First-principles data

With harmonic transition-state theory on optB88-vdW//rev-vdW-DF2, we obtain for the reaction Ru(MeCp)* → Ru(cyclo[C(CH2)CHCHCHCH])* + H* on Ru(0001) (remark: the same calculation in rev-vdW-DF2 missed its lab check on barriers) a lg(k_fwd/s⁻¹) at 200 °C of 4.4, a lg(k_fwd/s⁻¹) at 300 °C of 5.8, a lg(k_fwd/s⁻¹) at 400 °C of 6.7 and a base-10 logarithm of the per-site reverse rate constant in s⁻¹ at 300 °C and unit coverages of 6.9.
Calculations on Al(CH2CHCH2)Cl(ads) → AlCl(ads) + CH2CHCH2(ads) on mixed-terminated (Al/Co) CoAl(110) with harmonic transition-state theory on rev-vdW-DF2 (remark: this method missed its lab check on barriers) yield a lg(k_fwd/s⁻¹) at 200 °C of 11.7, a lg(k_fwd/s⁻¹) at 300 °C of 11.9, a lg(k_fwd/s⁻¹) at 400 °C of 12.0 and a base-10 logarithm of the per-site reverse rate constant in s⁻¹ at 300 °C and unit coverages of 9.1.